Calculated properties

Within TASK, a Ga vacancy with added H near the interface of amorphous Al2O3 on amorphous InGaZnO4 (a-InGaZnO4 side of interface 1, d = 2.2 Å) (remark: one site in one model; the glass itself may hold the carrier; the passivant doesn't stay bonded at the defect; includes a wider rearrangement of the stack; an unsure charge correction; its depth differs with its charge; the same calculation in HSE06 missed its lab check) is found to have an E(0/-2) − E_V, with E_V of amorphous InGaZnO4 of 0.72 eV.